First-principles data

Q: What does r2SCAN+rVV10 shifted to the HSE06 gap give for PdGeS3 in C2/m?
A: The computed absorption onset energy minus bandgap is 0.37 eV, the direct absorption onset at α = 10 μm⁻¹ is 2.91 eV, the direct optical absorption coefficient α at λ = 589 nm is 0.00 per μm and the ideal solar cell efficiency for a 0.5 μm thick absorber with direct absorption only is 9.1 %.